Calculated properties

[DFT-LDA] CdZn4SeTe4 (R3m), (11-20) surface, 4.3 Å film (remark: doubtful: it includes the strain energy of another functional's geometry): E_surf = 0.4 J/m^2
[WC] Cs2MnCl6(110) slab (Fm-3m), 14.3 Å slab (remark: doubtful: it includes the strain energy of another functional's geometry): E_surf = 0.1 J/m^2